Calculated properties

formula & space group & functional & remark & result \\
\hline
TiMn2 & #139 & r2SCAN meta-GGA & - & largest atomic moment 3.29 μB; magnetisation 0.00 T; size of the spin polarisation at Fermi level 0.00 %; lead of parallel spins over the best other order -120 meV per magnetic atom \\
CrGa4Ge & #140 & r2SCAN meta-GGA & - & largest atomic moment 2.59 μB; magnetisation 0.00 T; size of the spin polarisation at Fermi level 0.00 %; lead of parallel spins over the best other order -50 meV per magnetic atom \\
CoMn2O5 & #4 & r2SCAN+U & - & largest atomic moment 2.65 μB; lead of parallel spins over the best other order -37 meV per magnetic atom \\
HfV6Rh & #123 & r2SCAN meta-GGA & the magnetic order is undecided & largest atomic moment 1.36 μB; magnetisation 0.18 T; size of the spin polarisation at Fermi level 2 %; lead of parallel spins over the best other order -11 meV per magnetic atom \\